Computed values

SnMo3S6Se2 [P3m1], Al on the Sn site (AlSn), 1 in 4 by r²SCAN+rVV10 → density of states within about 0.4 eV of the Fermi level 0.097 states/eV per atom
GaHfF5 [C2/c], Nb on the Hf site (NbHf), 1 in 4 by DFT-r2SCAN → net spin moment of the cell 1 μB
TiTa2Sr3O9 [P-3m1], neutral vacancy on the Sr sublattice (VSr) (site 2 of 2), 30-atom cell by PBEsol+U → density of states within about 0.4 eV of the Fermi level 0.195 states/eV per atom
Mo3Nb2 (11-20) surface [R-3m], 9.0 Å film by r²SCAN+rVV10 → density of states within about 0.2 eV of the Fermi level 0.721 states/eV per atom
Zn2MgS3 [I-4m2], neutral vacancy on the Mg sublattice (VMg), 30-atom cell by DFT-r2SCAN → net spin moment of the cell 2 μB, largest spin moment on one atom 0.264 μB
Sn4PbS5 (100) surface [I4], 18.3 Å film by AM05 → ionization energy 4.44 eV
Sr2CuO3 [Immm], Ru substituting for Cu, 1 in 5 by r²SCAN+D3(BJ) → density of states within about 0.4 eV of the Fermi level 0.169 states/eV per atom, spin polarisation near the Fermi level -45.73 %, net spin moment of the cell 3.95 μB, largest spin moment on one atom 1.770 μB
Li2H4O2BrI [Pmm2], S on the O site (SO) (site 1 of 2), 1 in 8 by DFT-HSE06 (remark: doubtful: it includes the strain energy of another functional's geometry) → substitution energy 3.12 eV
Bi3Au8In4Sb [Fmm2] by PET-OMat-S (machine-learned potential) → transverse speed of sound in a polycrystal 1.111 km/s, elastic Debye temperature 128.5 K
Al2CaTe4 [I422], Sb on the Te site (SbTe), 1 in 16 by DFT-r2SCAN → net spin moment of the cell 0.999 μB, largest spin moment on one atom 0.281 μB
stage-1 LiC6 (10-10) surface, 3.7 Å film by DFT (LDA) → work function 6.38 eV
Ti2YS4I (101) surface [P4/mmm], 8.3 Å film by DFT (LDA) (remark: doubtful: the cells may differ in a second way, such as a distortion that only some of them made, so their differences needn't come from the stated change) → work function 4.99 eV